Computed values

Formula  Case  Functional  Remark  Result
reaction Rh(CH2CHCHCH)(Cp)* → Rh(Cp)* + CH2CHCHCH* on Rh(111)  -  harmonic transition-state theory on rev-vdW-DF2  this method missed its lab check on barriers  log10 k$_f$(200 °C) in s⁻¹ 11.4; log10 k$_f$(300 °C) in s⁻¹ 11.6; log10 k$_f$(400 °C) in s⁻¹ 11.8; base-10 logarithm of the per-site reverse rate constant in s⁻¹ at 300 °C and unit coverages 11.2
Ta(NH$_2$)F$_2$* → Ta(NH)F$_2$* + H* on the N-terminated ε-TaN(10-11) surface  -  harmonic transition-state theory on rev-vdW-DF2  this method missed its lab check on barriers  log10 k$_f$(200 °C) in s⁻¹ 3.2; log10 k$_f$(300 °C) in s⁻¹ 4.9; log10 k$_f$(400 °C) in s⁻¹ 6.1; base-10 logarithm of the per-site reverse rate constant in s⁻¹ at 300 °C and unit coverages -5.5
reaction Ru(cod)* → Ru(cyclo[CCH2CH2CHCHCH2CH2CH])* + H* on Ru(0001)  cod: 1,5-cyclooctadiene  harmonic transition-state theory on r²SCAN+rVV10//rev-vdW-DF2  the same calculation in rev-vdW-DF2 missed its lab check on barriers  log10 k$_f$(200 °C) in s⁻¹ 11.7; log10 k$_f$(300 °C) in s⁻¹ 11.9; log10 k$_f$(400 °C) in s⁻¹ 12.0; base-10 logarithm of the per-site reverse rate constant in s⁻¹ at 300 °C and unit coverages 6.4
the reaction CH3CH(CH3)NCHCHNC(CH2)CH3* → CH3CH(CH3)NCHCNC(CH2)CH3* + H* on Ni-terminated δ-Ni2Si(100) (axes b < a < c)  -  harmonic transition-state theory on optB88-vdW//rev-vdW-DF2  the same calculation in rev-vdW-DF2 missed its lab check on barriers  log10 k$_f$(200 °C) in s⁻¹ 7.2; log10 k$_f$(300 °C) in s⁻¹ 8.6; log10 k$_f$(400 °C) in s⁻¹ 9.5; base-10 logarithm of the per-site reverse rate constant in s⁻¹ at 300 °C and unit coverages 7.5; log10 of the reaction probability per gas-surface collision at 300 °C 0.0
HCO* dissociation to CH* + O* at the (111) surface of iridium  -  harmonic transition-state theory on RPBE//rev-vdW-DF2  -  log10 k$_f$(200 °C) in s⁻¹ -3.2; log10 k$_f$(300 °C) in s⁻¹ -0.4; log10 k$_f$(400 °C) in s⁻¹ 1.6; base-10 logarithm of the per-site reverse rate constant in s⁻¹ at 300 °C and unit coverages -1.4
the reaction Ti(N(CH3)2)(NH2)(Cp)* → Ti(N(CH3)2)(Cp)* + NH2* on N/Ti-terminated TiN(100)  -  harmonic transition-state theory on r²SCAN+rVV10//rev-vdW-DF2  the same calculation in rev-vdW-DF2 missed its lab check on barriers  log10 k$_f$(200 °C) in s⁻¹ -0.6; log10 k$_f$(300 °C) in s⁻¹ 1.8; log10 k$_f$(400 °C) in s⁻¹ 3.4; base-10 logarithm of the per-site reverse rate constant in s⁻¹ at 300 °C and unit coverages 9.6
NbBr$_5$* → NbBr$_4$* + Br* on the Si-terminated NbSi$_2$(10-12) surface  -  harmonic transition-state theory on r²SCAN+rVV10//rev-vdW-DF2  the same calculation in rev-vdW-DF2 missed its lab check on barriers; it probably has a faster way to split  log10 k$_f$(200 °C) in s⁻¹ 11.5; log10 k$_f$(300 °C) in s⁻¹ 11.7; log10 k$_f$(400 °C) in s⁻¹ 11.9; base-10 logarithm of the per-site reverse rate constant in s⁻¹ at 300 °C and unit coverages 1.6; log10 of the reaction probability per gas-surface collision at 300 °C 0.0
formation of CH$_2$CCH* and H* from CH$_2$CCH$_2$* on the Mo/N-terminated β-Mo$_2$N(001) slab  -  harmonic transition-state theory on RPBE//rev-vdW-DF2  -  log10 k$_f$(200 °C) in s⁻¹ 8.8; log10 k$_f$(300 °C) in s⁻¹ 9.6; log10 k$_f$(400 °C) in s⁻¹ 10.2; base-10 logarithm of the per-site reverse rate constant in s⁻¹ at 300 °C and unit coverages 8.5; log10 of the reaction probability per gas-surface collision at 300 °C 0.0
the reaction CCO* → CO* + C* on Pt(111)  -  harmonic transition-state theory on r²SCAN+rVV10//rev-vdW-DF2  the same calculation in rev-vdW-DF2 missed its lab check on barriers  log10 k$_f$(200 °C) in s⁻¹ 5.3; log10 k$_f$(300 °C) in s⁻¹ 6.6; log10 k$_f$(400 °C) in s⁻¹ 7.6; base-10 logarithm of the per-site reverse rate constant in s⁻¹ at 300 °C and unit coverages -0.6
surface reaction COH(ads) → OH(ads) + C(ads) on Si-terminated C49-TiSi$_2$(021) (indexed with a < c < b)  -  harmonic transition-state theory on rev-vdW-DF2  this method missed its lab check on barriers  log10 k$_f$(200 °C) in s⁻¹ 10.1; log10 k$_f$(300 °C) in s⁻¹ 10.5; log10 k$_f$(400 °C) in s⁻¹ 10.7; base-10 logarithm of the per-site reverse rate constant in s⁻¹ at 300 °C and unit coverages -6.2
H$_2$O* → OH* + H* on the Si-terminated TaSi$_2$(10-12) surface  -  harmonic transition-state theory on RPBE//rev-vdW-DF2  the surface itself rearranges  log10 k$_f$(200 °C) in s⁻¹ 6.3; log10 k$_f$(300 °C) in s⁻¹ 7.2; log10 k$_f$(400 °C) in s⁻¹ 7.9; base-10 logarithm of the per-site reverse rate constant in s⁻¹ at 300 °C and unit coverages 0.4; log10 of the reaction probability per gas-surface collision at 300 °C -7.9
CH$_3$NH$_2$* fragmentation step giving CH$_3$* + NH$_2$* on an Mo(321) slab  -  harmonic transition-state theory on RPBE//rev-vdW-DF2  -  log10 k$_f$(200 °C) in s⁻¹ 1.4; log10 k$_f$(300 °C) in s⁻¹ 3.5; log10 k$_f$(400 °C) in s⁻¹ 4.9; base-10 logarithm of the per-site reverse rate constant in s⁻¹ at 300 °C and unit coverages -12.1; log10 of the reaction probability per gas-surface collision at 300 °C -6.5